Simulation summary

Formula, Case, Method, Remark, Result
Si–N bond cleavage by H3PO4 together with H3O⁺ in the silicon nitride cluster model Si(NH2)2(OH)-NHSiH3 in aqueous solution, associative route in 1 M pre-associated etchant with 3 extra explicit solvent waters, LC-ωPBE-D3(BJ)/SMD//B3LYP-D4, this method missed its lab check, "Gibbs energy of the third intermediate relative to the separated reactants (adduct, 25 °C) -75.2 kJ/mol"
Si–N bond cleavage in Si(NHSiH3)(NH2)2-NHSiH3 (a silicon nitride cluster model) by HF2⁻ with NH4⁺ in aqueous solution, associative route in 1 M pre-associated etchant with 3 extra explicit solvent waters, ωB97M-V/C-PCM//B3LYP-D4, this method missed its lab check, "Gibbs energy of the third intermediate relative to the separated reactants (adduct, 25 °C) -43.0 kJ/mol; Gibbs energy of the fourth intermediate relative to the separated reactants (adduct, 25 °C) -2.7 kJ/mol; Gibbs energy of the fifth transition state relative to the separated reactants (H transfer, 25 °C) 0.4 kJ/mol; Gibbs energy of the fifth intermediate relative to the separated reactants (adduct, 25 °C) -3.4 kJ/mol; Gibbs energy of the sixth transition state relative to the separated reactants (Si-N breaks, 25 °C) 1.7 kJ/mol; Gibbs energy of the product complex relative to the separated reactants (25 °C) -51.9 kJ/mol"
Si–N bond cleavage by aqueous HF2⁻ in the silicon nitride cluster model Si(NHSiH3)2(NH2)-NHSiH3, "associative pathway, 3 additional explicit waters, etchant concentration 1 mol/L", r²SCAN-D4/SMD//B3LYP-D4, this method missed its lab check, "Gibbs energy of the third intermediate relative to the separated reactants (adduct, 25 °C) 30.2 kJ/mol; Gibbs energy of the fourth intermediate relative to the separated reactants (adduct, 25 °C) 3.2 kJ/mol"
aqueous reaction of water with the SiO2 model cluster Si(OSiH3)F2-OSiH3 that breaks the Si–O bond, "4 additional explicit water molecules, pure water, associative mechanism", LC-ωPBE-D3(BJ)/SMD//B3LYP-D4, this method missed its lab check, "Gibbs energy of the third intermediate relative to the separated reactants (adduct, 25 °C) 45.8 kJ/mol; Gibbs energy of the fourth transition state relative to the separated reactants (Si-O breaks, 25 °C) 50.2 kJ/mol; Gibbs energy of the product complex relative to the separated reactants (25 °C) 35.6 kJ/mol"